Q: What does DFT-r2SCAN give for WMoO6 [P21/m] (P21/m order with 33% unlike pairs) (remark: doubtful: it includes the strain energy of another functional's geometry)?
A: The energy relative to the P21/m ordering with 0% unlike pairs is -0.251 meV atom⁻¹.